First-principles data

[scalar-relativistic ωB97M-V] an isolated pair of neutral Kr and Sr atoms, lowest electronic state found, relative to the separate atoms (remark: not checked against measurements): interatomic potential energy U(r) at r = 0.3 Å = 8700.4 eV, interatomic potential energy U(r) at r = 0.35 Å = 5868.4 eV, interatomic potential energy U(r) at r = 0.4 Å = 4067.7 eV, interatomic potential energy U(r) at r = 0.45 Å = 2942.1 eV, interatomic potential energy U(r) at r = 0.5 Å = 2193.7 eV, interatomic potential energy U(r) at r = 0.6 Å = 1179.8 eV
[scalar-relativistic CCSD(T)] an isolated pair of neutral P and Nb atoms, lowest electronic state found, relative to the separate atoms (remark: not checked against measurements): interatomic potential energy U(r) at r = 0.25 Å = 6857.0 eV, interatomic potential energy U(r) at r = 0.3 Å = 4480.9 eV, interatomic potential energy U(r) at r = 0.35 Å = 3103.5 eV, interatomic potential energy U(r) at r = 0.4 Å = 2239.7 eV, interatomic potential energy U(r) at r = 0.45 Å = 1614.6 eV, interatomic potential energy U(r) at r = 0.5 Å = 1173.1 eV
[scalar-relativistic PBE0] neutral Na atom interacting with a neutral Ag atom in vacuum, lowest-energy state found, with respect to the isolated atoms (remark: not checked against measurements): interatomic potential energy U(r) at r = 0.2 Å = 9478.5 eV, interatomic potential energy U(r) at r = 0.25 Å = 5821.2 eV, interatomic potential energy U(r) at r = 0.3 Å = 3814.7 eV, interatomic potential energy U(r) at r = 0.35 Å = 2646.9 eV, interatomic potential energy U(r) at r = 0.4 Å = 1905.3 eV, interatomic potential energy U(r) at r = 0.45 Å = 1380.8 eV
[scalar-relativistic ωB97M-V] neutral N atom interacting with a neutral Ne atom in vacuum, lowest-energy state found, with respect to the isolated atoms (remark: not checked against measurements): interatomic potential energy U(r) at r = 0.07 Å = 9171.3 eV, interatomic potential energy U(r) at r = 0.1 Å = 5468.3 eV, interatomic potential energy U(r) at r = 0.125 Å = 3837.4 eV, interatomic potential energy U(r) at r = 0.15 Å = 2818.5 eV, interatomic potential energy U(r) at r = 0.2 Å = 1684.7 eV, interatomic potential energy U(r) at r = 0.25 Å = 1113.7 eV
[scalar-relativistic CCSD(T)] neutral Ca atom interacting with a neutral Fe atom in vacuum, lowest-energy state found, with respect to the isolated atoms (remark: not checked against measurements): interatomic potential energy U(r) at r = 0.2 Å = 9808.3 eV, interatomic potential energy U(r) at r = 0.25 Å = 6098.9 eV, interatomic potential energy U(r) at r = 0.3 Å = 3931.6 eV, interatomic potential energy U(r) at r = 0.35 Å = 2630.1 eV, interatomic potential energy U(r) at r = 0.4 Å = 1833.7 eV, interatomic potential energy U(r) at r = 0.45 Å = 1330.1 eV
[scalar-relativistic r2SCAN] neutral N atom interacting with a neutral Sn atom in vacuum, lowest-energy state found, with respect to the isolated atoms (remark: not checked against measurements): interatomic potential energy U(r) at r = 1.6 Å = -1.078 eV, interatomic potential energy U(r) at r = 1.8 Å = -2.662 eV
[scalar-relativistic Hartree-Fock] neutral Ti atom interacting with a neutral Xe atom in vacuum, lowest-energy state found, with respect to the isolated atoms (remark: not checked against measurements): interatomic potential energy U(r) at r = 0.25 Å = 11899.3 eV, interatomic potential energy U(r) at r = 0.3 Å = 7658.1 eV, interatomic potential energy U(r) at r = 0.35 Å = 5181.8 eV, interatomic potential energy U(r) at r = 0.4 Å = 3655.0 eV, interatomic potential energy U(r) at r = 0.45 Å = 2668.5 eV, interatomic potential energy U(r) at r = 0.5 Å = 1974.3 eV
[scalar-relativistic CCSD(T)] neutral Li atom interacting with a neutral Pt atom in vacuum, lowest-energy state found, with respect to the isolated atoms (remark: not checked against measurements; lacks spin-orbit coupling, which matters here): interatomic potential energy U(r) at r = 0.7 Å = 123.2 eV, interatomic potential energy U(r) at r = 0.8 Å = 73.73 eV, interatomic potential energy U(r) at r = 0.9 Å = 44.37 eV, interatomic potential energy U(r) at r = 1 Å = 26.65 eV, interatomic potential energy U(r) at r = 1.1 Å = 15.91 eV, interatomic potential energy U(r) at r = 1.2 Å = 9.360 eV